First-principles data

r²SCAN predicts that orthorhombic Zr2Al3 (space group Fdd2, orthorhombic) has an intraband plasma frequency Ωp of 3.2 eV, a vF,rms of 0.38 ×10⁶ m/s, a sum of the spin-up and spin-down DOS at the Fermi energy of 0.49 per eV per atom, a λe-ph of 0.32, a transport e-ph coupling strength (λtr) of 0.33 and a phonon energy at 50% of the integrated transport EPC strength λtr of 19 meV.

r²SCAN predicts that tetragonal CaPdZnSi2 (space group I-4m2, tetragonal) has an intraband plasma frequency Ωp of 5.2 eV, a vF,rms of 0.83 ×10⁶ m/s, a logarithmic moment ωln of the Eliashberg function of 19 meV, a ħω̄_2 of 26 meV, a λ⟨(ħω)²⟩ of 180 meV² and a median phonon energy weighted by α²F(ω)/ω of 17 meV.